Simulation summary

At the transition-state theory on rev-vdW-DF2//r2SCAN+rVV10 level, the reaction [C4H9S]* + Mo(MeCp)(CO)2(NO) → MeCp* + [C4H9S]Mo(CO)2(NO) (Mo(MeCp)(CO)2(NO) = dicarbonyl(methylcyclopentadienyl)(nitrosyl)molybdenum) at a full inhibitor layer of butanethiol (bound by BuSH → C4H9S* + ½ H2; 6.1 per nm²), less one molecule per cell, on bare W(110) (1.48 nm² cell, gas at 10 Pa) (remark: not checked against measurements; from a constrained structure, not a true saddle; the final products' energy is unknown; the reference layer relaxed to a lower form; with estimated vibrations) shows a log10 of the net turnover frequency in s⁻¹ at 150 °C, neglecting competing reactions of -37.8, a log10 of the net turnover frequency in s⁻¹ at 250 °C, neglecting competing reactions of -31.6 and a log10 of the net turnover frequency in s⁻¹ at 350 °C, neglecting competing reactions of -27.3.
At the transition-state theory on optB88-vdW//r2SCAN+rVV10 level, the reaction C2H5S* → C2H5* + S* at a full inhibitor layer of diethyl disulfide (bound by Et2S2 → 2 C2H5S*; 2.8 per nm²) on clean (100) surface of TiN (in-plane cell area 1.78 nm²) (remark: r2SCAN+rVV10 missed its lab check on layers' densities and losses; a lower path may exist; the loss may only thin the layer; the product can fall back, so it assumes a further step that takes 1 s; the products may lie far above their lowest places; with estimated vibrations) shows a log10 of the net turnover frequency in s⁻¹ at 150 °C, neglecting competing reactions of -15.8, a log10 of the net turnover frequency in s⁻¹ at 250 °C, neglecting competing reactions of -12.7, a log10 of the net turnover frequency in s⁻¹ at 350 °C, neglecting competing reactions of -10.7 and a log10 of the net turnover frequency in s⁻¹ at 450 °C, neglecting competing reactions of -9.2.
At the transition-state theory on optB88-vdW//r2SCAN+rVV10 level, the reaction [CHO2]* + HfCl4 → Cl* + [CHO2]HfCl3* at a full inhibitor layer of HCOOH (bound by HCOOH + OH* → CHO2* + H2O; 6.7 per nm²) on non-crystalline HfO2 with 6.7 surface OH groups per square nanometer (1.19 nm² slab cell, gas phase at 10 Pa) (remark: not checked against measurements; from a constrained structure, not a true saddle; in the adsorbed product the ligand only bridges to the surface; no saddle was found; one patch of a glass that a learned potential made; the product can fall back, so it assumes a further step that takes 1 s; with estimated vibrations) shows a log10 of the net turnover frequency in s⁻¹ at 150 °C, neglecting competing reactions of -1.3, a log10 of the net turnover frequency in s⁻¹ at 250 °C, neglecting competing reactions of -3.6 and a log10 of the net turnover frequency in s⁻¹ at 350 °C, neglecting competing reactions of -5.2.
According to transition-state theory on optB88-vdW//r2SCAN+rVV10, the reaction CoCp2 → C10H9Co* + H* (by C-H scission; CoCp2 = bis(cyclopentadienyl)cobalt) at a full inhibitor layer of aniline (bound by aniline → C6H6N* + ½ H2; 1.9 per nm²) on clean (0001) surface of ruthenium (1.57 nm² slab cell, gas phase at 10 Pa) (remark: not checked against measurements; assumes that the H is carried off; with estimated vibrations) has a log10 of the net turnover frequency in s⁻¹ at 150 °C, neglecting competing reactions of 4.3, a log10 of the net turnover frequency in s⁻¹ at 250 °C, neglecting competing reactions of 4.2 and a log10 of the net turnover frequency in s⁻¹ at 350 °C, neglecting competing reactions of 4.2.
At the transition-state theory on ωB97M-V//r2SCAN+rVV10 level, the reaction O-[C10H23Si]* + Ru(EtCp)2 → O-Ru(EtCp)* + [C10H23Si]EtCp (Ru(EtCp)2 = bis(ethylcyclopentadienyl)ruthenium) at a full inhibitor layer of (dimethylamino)dimethyl(octyl)silane (bound by SiMe2(nOct)(NMe2) + H* → SiC10H23* + C2H7N; 2.8 per nm²) on non-crystalline SiO2 with 4.1 surface OH groups per square nanometer (1.45 nm² slab cell, gas phase at 10 Pa) (remark: not checked against measurements; a structure isn't fully relaxed; from a constrained structure, not a true saddle; one patch of a glass that a learned potential made; the final products' energy is unknown; the slab has a lower form; with estimated vibrations) shows a log10 of the net turnover frequency in s⁻¹ at 150 °C, neglecting competing reactions of -56.3, a log10 of the net turnover frequency in s⁻¹ at 250 °C, neglecting competing reactions of -46.1 and a log10 of the net turnover frequency in s⁻¹ at 350 °C, neglecting competing reactions of -39.2.
At the transition-state theory on rev-vdW-DF2//r2SCAN+rVV10 level, the reaction Ru(EtCp)2 → Ru(EtCp)* + EtCp* (Ru(EtCp)2 = bis(ethylcyclopentadienyl)ruthenium) at a full inhibitor layer of imidazole (bound by imidazole → C3H3N2* + ½ H2; 6.1 per nm²) on clean (111) surface of copper (1.48 nm² slab cell, gas phase at 10 Pa) (remark: not checked against measurements; a surface atom is drawn up, over an unknown barrier; from a constrained structure, not a true saddle; the final products' energy is unknown; with estimated vibrations) shows a log10 of the net turnover frequency in s⁻¹ at 150 °C, neglecting competing reactions of -46.1, a log10 of the net turnover frequency in s⁻¹ at 250 °C, neglecting competing reactions of -37.4 and a log10 of the net turnover frequency in s⁻¹ at 350 °C, neglecting competing reactions of -31.4.
According to transition-state theory on HSE06-D3(BJ)//r2SCAN+rVV10, the reaction MoO2Cl2 → MoO2Cl* + Cl* at a full inhibitor layer of aniline (bound by aniline + OH* → C6H6N* + H2O; 3.6 per nm²), less one molecule per cell, on wurtzite CoO(0001) with 5.7 bridging OH per nm² (a model of cobalt's native oxide) (1.40 nm² cell, gas at 10 Pa) (remark: not checked against measurements; from a constrained structure, not a true saddle; other bonds change too; the constraint may raise the top; with estimated vibrations) has a log10 of the net turnover frequency in s⁻¹ at 250 °C, neglecting competing reactions of 4.2, a log10 of the net turnover frequency in s⁻¹ at 400 °C, neglecting competing reactions of 4.2 and a log10 of the net turnover frequency in s⁻¹ at 550 °C, neglecting competing reactions of 4.1.
According to transition-state theory on rev-vdW-DF2//r2SCAN+rVV10, the reaction WF5* + H2 → WHF4* + HF on amorphous Si3N4 surface with 4.3 NH2 and 4.3 NH groups per nm² after WF6 reacts with N-H* to form N-WF5* and release HF (1.16 nm² slab cell, gas phase at 10 Pa) (remark: not checked against measurements; its edge-sharing tetrahedra may be unusually reactive; one patch of a glass that a learned potential made; the precursor's own reaction is doubtful; the slab has a lower form) has a log10 of the net turnover frequency in s⁻¹ at 150 °C, neglecting competing reactions of -13.1, a log10 of the net turnover frequency in s⁻¹ at 250 °C, neglecting competing reactions of -9.6, a log10 of the net turnover frequency in s⁻¹ at 350 °C, neglecting competing reactions of -7.2 and a log10 of the net turnover frequency in s⁻¹ at 450 °C, neglecting competing reactions of -5.6.
According to transition-state theory on ωB97M-V//r2SCAN+rVV10, the reaction O-[C10H23Si]* + MoO2Cl2 → O-MoOCl2(O[C10H23Si])* at a full inhibitor layer of (dimethylamino)dimethyl(octyl)silane (bound by SiMe2(nOct)(NMe2) + H* → SiC10H23* + C2H7N; 2.7 per nm²), less one molecule per cell, on non-crystalline Al2O3 with 7.2 surface OH groups per square nanometer (1.11 nm² slab cell, gas phase at 10 Pa) (remark: not checked against measurements; one patch of a glass that a learned potential made; the product can fall back, so it assumes a further step that takes 1 s; the slab has a lower form; with estimated vibrations) has a log10 of the net turnover frequency in s⁻¹ at 250 °C, neglecting competing reactions of -7.8, a log10 of the net turnover frequency in s⁻¹ at 400 °C, neglecting competing reactions of -9.3 and a log10 of the net turnover frequency in s⁻¹ at 550 °C, neglecting competing reactions of -10.4.
At the transition-state theory on rev-vdW-DF2//r2SCAN+rVV10 level, the reaction [C4H7O]* + Ru(tmm)(CO)3 → [C4H7O]Ru(tmm)(CO)2* + CO (Ru(tmm)(CO)3 = tricarbonyl(trimethylenemethane)ruthenium) at a full inhibitor layer of butanal (bound by butanal → C4H7O* + ½ H2; 5.4 per nm²) on bare Pt(111) (1.67 nm² cell, gas at 10 Pa) (remark: not checked against measurements; from a constrained structure, not a true saddle; the final products' energy is unknown; the reference layer relaxed to a lower form; with estimated vibrations) shows a log10 of the net turnover frequency in s⁻¹ at 150 °C, neglecting competing reactions of -52.6, a log10 of the net turnover frequency in s⁻¹ at 250 °C, neglecting competing reactions of -42.9 and a log10 of the net turnover frequency in s⁻¹ at 350 °C, neglecting competing reactions of -36.3.
At the transition-state theory on r2SCAN+rVV10 level, the reaction C4H7O* → C3H7* + CO* at a full inhibitor layer of butanal (bound by butanal → C4H7O* + ½ H2; 6.1 per nm²) on bare Co(0001) (1.47 nm² cell) (remark: this method missed its lab check on layers' densities and losses; the product can fall back, so it assumes a further step that takes 1 s; the products may lie far above their lowest places; with estimated vibrations) shows a log10 of the net turnover frequency in s⁻¹ at 150 °C, neglecting competing reactions of -5.3, a log10 of the net turnover frequency in s⁻¹ at 250 °C, neglecting competing reactions of -4.3, a log10 of the net turnover frequency in s⁻¹ at 350 °C, neglecting competing reactions of -3.6 and a log10 of the net turnover frequency in s⁻¹ at 450 °C, neglecting competing reactions of -3.1.